Calculated properties

Formula, Symmetry, Case, Theory, Remark, Result, lab value
CuGa3Ge2Mg3, No. 189, -, r2SCAN+SOC, -, density of states within about 0.2 eV of the Fermi level 0.255 states/eV per atom, -
VMoGe4, C2/m, -, GAM, -, calculated band gap 0.00 eV, -
Al3As2P, No. 119, "biaxial ε_∥ = -1%, (001) plane", DFT-r2SCAN, -, volume 21.8 Å³/atom, -
GaN4ScY2, No. 65, -, HLE17, -, hole mass (harmonic mean over directions) 0.405 m_e, -
lutetium(III) selenide, No. 164, -, DFT-r2SCAN, -, static dielectric constant 12.8, -
Ga2SeTe, No. 187, -2.4% strain applied along the [11-20] axis, vdW-DF2, without LO-TO splitting, highest zone-center phonon frequency 261 cm-1, -
MgAuZn2Se4, I-42m, "+2.4% biaxial strain in the (001) plane, other dimensions held", DFT-PBEsol, without LO-TO splitting, highest zone-center phonon frequency 257 cm-1, -
Hg3Te7Zn4, No. 119, -, DFT (LDA), -, volume 29.5 Å³/atom, -
AgMgPd2, No. 225, -, DFT (LDA), -, volume 15.0 Å³/atom, -
Bi2Te3-type indium(III) telluride, -, "uniaxially strained by +2.4% along [0001], zero transverse strain", HSEsol, -, calculated band gap 0.00 eV, unstrained In2Te3 (F-43m): band gap = 1.2 eV
CaI4Li2, No. 65, -, DFT-PBEsol, -, transverse speed of sound in a polycrystal 1.561 km/s; elastic Debye temperature 163.4 K, -
zinc-blende aluminum phosphide, No. 216, +1.2% strain applied along the [111] axis, DFT (LDA), -, volume 20.2 Å³/atom, -
Al2Ru, No. 70, "biaxial ε_∥ = -0.5%, (100) plane", r2SCAN+SOC, -, "energy relative to the unstrained cell 0.899 meV/atom; mean in-plane stress, positive in tension -2.117 GPa", -
Heusler Au2HfIn, -, -, vdW-DF2, -, lowest optical phonon at the zone centre (negative if imaginary) 59.68 cm⁻¹, -
CaO3SSr3, No. 38, -, DFT-HSE06, -, hole mass (harmonic mean over directions) 0.721 m_e, -
KNaP2Zn2, No. 99, -, DFT-r2SCAN, -, calculated band gap 1.02 eV, -
CuSb, Fm-3m, -, SCAN+rVV10, -, density of states within about 0.2 eV of the Fermi level 0.434 states/eV per atom; mean Fermi velocity 12.77 10⁵ m/s, -
AlCsTe2, No. 40, -, EV93, -, mean electron effective mass 0.75 m_e, -
GaOSr3, No. 221, -, DFT-PBEsol, -, lowest optical phonon at the zone centre (negative if imaginary) 72.73 cm⁻¹, -
Ta2Si, P-3m1, -, DFT-PBEsol, -, lowest optical phonon at the zone centre (negative if imaginary) 117.1 cm⁻¹, -
BaO4Ra3, No. 65, -, DFT-PBEsol, -, shear modulus (Hill average) 33.44 GPa; Young's modulus (Hill average) 86.75 GPa; Poisson's ratio (Hill average) 0.297; longitudinal speed of sound in a polycrystal 3.760 km/s; transverse speed of sound in a polycrystal 2.020 km/s, -
Cd4PbSTe4, No. 160, -, DFT-HSE06, -, calculated smallest direct gap 1.195 eV; hole mass (harmonic mean over directions) 0.385 m_e, -
BaCa4Te5, C2/m, -1.5% biaxial strain in the (001) plane, TM, -, calculated band gap 1.36 eV, -
Cl6KRb2Sc, No. 148, -, DFT-PBEsol, -, formation energy -2.13 eV/atom, -